Computed values

Calculations on Pb3ZrTi2O9 (P4mm) (-2% biaxial strain in the (001) plane) with SevenNet-l3i5 (machine-learned potential) (remark: doubtful: it relaxed to a cell whose proportions differ from the given one's by over 8%) yield a volume of 14.6 Å³ per atom.
With DFT (PBEsol), we obtain for tetragonal BaTiO3 (P4mm) (-2% biaxial strain in the (001) plane) a computed energy gap of 1.86 eV. Experimentally, unstrained BaTiO3 (P4mm) has a band gap of 3.05 eV (ceramic, 298 K).
Calculations on CuAu-I-type Ga2SbAs (-0.8% biaxial strain in the (100) plane) with PET-OMat-S (machine-learned potential) yield a volume of 26.6 Å³ per atom.
With DFT (PBE), we obtain for Bi2Te (P-3m1, No. 164) (-0.75% biaxial strain in the (0001) plane) (remark: doubtful) a mean density of states in a window of roughly ±0.4 eV centred on EF of 0.511 states/eV per atom.